Zn$_{2}$Sn$_{2}$As$_{3}$N (C2) by r2SCAN meta-GGA => formation energy from the elements -0.13 eV per atom
InS$_{2}$ (P$\bar{3}$m1) by optB86b-vdW => formation energy from the elements -0.28 eV per atom
Ba$_{3}$GeTe$_{5}$ (I4/mcm) by r2SCAN+rVV10 => formation energy from the elements -1.38 eV per atom
orthorhombic NbO(PO$_{4}$) (Pnma) by r2SCAN meta-GGA => formation energy from the elements -2.70 eV per atom
HfGaGe (Cmcm) by r2SCAN meta-GGA => formation energy from the elements -0.50 eV per atom
RbGd$_{2}$H$_{2}$S$_{2}$ (P6$_{3}$/mmc) by r2SCAN meta-GGA => formation energy from the elements -1.50 eV per atom
La$_{2}$GaN$_{3}$ (C2/c) by r2SCAN+rVV10 => formation energy from the elements -1.33 eV per atom
Ac$_{2}$Ti$_{3}$O$_{9}$ (I4/mcm) by r2SCAN meta-GGA => formation energy from the elements -3.56 eV per atom
SiO2 (I-42d) by r2SCAN meta-GGA => formation energy from the elements -3.02 eV per atom [experiment: SiO2 (cristobalite): formation enthalpy = -909.5 kJ/mol (298 K, marked uncertain)]
MgCd$_{2}$O$_{3}$ (P$\bar{3}$m1) by r2SCAN meta-GGA => formation energy from the elements -1.77 eV per atom
YScSb (P4/nmm) by r2SCAN meta-GGA => formation energy from the elements -1.01 eV per atom
KLiRa$_{7}$Ni$_{7}$C$_{16}$ (Pm) by r2SCAN meta-GGA => formation energy from the elements -0.02 eV per atom